Calculated properties

crystal & case & method & minimum H-W distance [angstrom] & net Bader charge of the H solute atom [e] & segregation-induced normal expansion of the grain boundary, relative to the undecorated boundary [angstrom] \\
\hline
H at the Σ3 symmetric tilt GB (coherent twin, plane (112), axis [1$\bar{1}$0]) in bcc W & interstitial dopant, areal concentration 8.13×10¹⁸ m⁻² & DFT (r2SCAN) & 1.98 & -0.48 & 0.09 \\